First-principles data

Calculations on Ag incorporated on the Zn sublattice (AgZn) in zinc-blende ZnS with DD-RSH-CAM (remark: a charge may not be stable; a lower state may be missing; this method missed its lab check on levels) yield an emission width at 300 K (electron capture at charge 0) of 0.30 eV.
Calculations on vanadium incorporated on the Al sublattice in cubic ordered AlSb₀.₁₂₅As₀.₈₇₅ (F4̄3m) (ordered-alloy host, Wyckoff position 16e, coordinated by 3 As and 1 Sb (mean bond length 2.49 Å)) with HSE06 hybrid DFT (remark: this method missed its lab check on levels) yield an emission width at 300 K (hole capture at charge -1) of 0.25 eV.
Calculations on Cr on Al's site in luzonite Ga3AlAs4 (P-43m) (an ordered alloy) with HSE06 hybrid DFT (remark: this method missed its lab check on levels) yield an emission width at 300 K (electron capture at charge 0) of 0.22 eV.
Calculations on Pt incorporated on the Si sublattice (PtSi) in zircon-type ZrSiO₄ with HSE06 hybrid DFT yield an emission width at 300 K (electron capture at charge 0) of 0.84 eV.
Calculations on Ga incorporated on the Cd sublattice (GaCd) in cubic ordered Mg₀.₇₅Cd₀.₂₅Te (P4̄3m) (atomically ordered alloy) with DD-RSH-CAM (remark: a charge may not be stable; this method missed its lab check on levels) yield an emission width at 300 K (hole capture at charge 0) of 0.39 eV.
Calculations on vanadium incorporated on the Y sublattice in rhombohedral YOF (R3̄m) with DD-RSH-CAM (remark: this method missed its lab check on levels) yield an emission width at 300 K (electron capture at charge +1) of 0.95 eV.
Calculations on Nb incorporated on the Sc sublattice (NbSc) in monoclinic ordered Sc₀.₁₂₅Al₀.₈₇₅N (Cm) (atomically ordered alloy) with DD-RSH-CAM yield an emission width at 300 K (hole capture at charge +1) of 0.66 eV.
Calculations on Pb incorporated on the Mg sublattice (PbMg) in tetragonal ordered Mg₀.₅Zn₀.₅Se (P4̄m2) (atomically ordered alloy) with DD-RSH-CAM yield an emission width at 300 K (electron capture at charge +1) of 0.37 eV.
With HSE06 hybrid DFT, we obtain for Pd on Zr's site in HfZrO4 (P21) (an ordered alloy) an emission width at 300 K (electron capture at charge -1) of 0.69 eV.
Calculations on Sr on Mg's site in MgAl2O4 spinel (Fd-3m) with DD-RSH-CAM (remark: a charge may not be stable) yield an emission width at 300 K (electron capture at charge +1) of 0.89 eV.
Calculations on K incorporated on the Ga sublattice (KGa) in α-Ga₂O₃ (R3̄c) with HSE06 hybrid DFT yield an emission width at 300 K (electron capture at charge -1) of 0.79 eV.
Calculations on Mn in an interstitial position (Mnᵢ) in cubic ordered Mg₀.₁₂₅Zn₀.₈₇₅Se (F4̄3m) (atomically ordered alloy) with HSE06 hybrid DFT (remark: a lower state may be missing; this method missed its lab check on levels) yield an emission width at 300 K (hole capture at charge +1) of 0.52 eV.
With DD-RSH-CAM, we obtain for Be incorporated on the Zn sublattice (BeZn) in inverse spinel Zn₂SnO₄ (P4₁22) (Wyckoff 4a site, 6-fold coordinated by O, mean neighbour distance 2.13 Å) an emission width at 300 K (electron capture at charge +1) of 0.72 eV.
With DD-RSH-CAM, we obtain for Pd incorporated on the In sublattice (PdIn) in cubic ordered In₀.₂₅Al₀.₇₅As (P4̄3m) (atomically ordered alloy) an emission width at 300 K (electron capture at charge 0) of 0.25 eV.
With HSE06 hybrid DFT, we obtain for Ir incorporated on the Ba sublattice (IrBa) in tetragonal BaTiO₃ (P4mm) (remark: the perfect host is probably unstable at 0 K; a charge may not be stable) an emission width at 300 K (electron capture at charge +2) of 0.65 eV.
With HSE06 hybrid DFT, we obtain for Cu incorporated on the Mg sublattice (CuMg) in cubic ordered Mg₀.₂₅Zn₀.₇₅Se (P4̄3m) (atomically ordered alloy) (remark: this method missed its lab check on levels) an emission width at 300 K (electron capture at charge 0) of 0.28 eV.